compound  space group  theory  width of hyperbolic range [eV]  mean interband ε2 from 800 to 2500 nm
ZnAu₂Sb  R3̄m  DFT (r2SCAN)  0.00  46
NiMg₂La  Cmcm  DFT (r2SCAN)  0.00  34
SnGa₁₂Mg₆  R3̄  DFT (r2SCAN)  0.00  92
In₂Pt₃Sc  Cmmm  DFT (r2SCAN)  0.00  37
Pt₁₀CaBa  Pmmm  DFT (r2SCAN)  0.00  49
Zn₂Pt₃Hf₃  P6₃/mcm  DFT (r2SCAN)  0.00  37
Hf₄C₃S  P6₃/mmc  DFT (r2SCAN)  0.00  35
Zn₆Sb  P4/mmm  DFT (r2SCAN)  0.00  53
Zn₆FeMn  P4/mmm  DFT (r2SCAN)  0.00  19
ZnNiNb  P6₃/mmc  DFT (r2SCAN)  0.22  36
Pt₆RhBa₃B₂  R3̄m  DFT (r2SCAN)  0.00  38
Al₂Ir₂Mg  P4/mbm  DFT (r2SCAN)  0.48  36
In₂RhMg₂  Ibam  DFT (r2SCAN)  0.00  51
AlNb₂Hf  P2₁/m  DFT (r2SCAN)  0.00  45
In₂Rh₇Ba₃  R3̄m  DFT (r2SCAN)  0.00  46
In₃Mn₂Zr₃  P6̄2m  DFT (r2SCAN)  0.00  37
InAg₂PdSr  Imm2  DFT (r2SCAN)  0.00  35
Mg4Ag  R-3m  DFT (r2SCAN)  0.00  55
Y2Ga3Ge2  C2/m  DFT (r2SCAN)  0.00  43
Zn₇Mg₂Ca₃  R3̄m  DFT (r2SCAN)  0.00  42
Al₆PdSc₂  P3̄m1  DFT (r2SCAN)  0.00  42
Al₈Mg₃Y  P3m1  DFT (r2SCAN)  0.00  91
Sc4ZnGaAl2  R-3m  DFT (r2SCAN)  0.00  16
Ga₃Pd₄La₂Sb  P4̄m2  DFT (r2SCAN)  0.00  41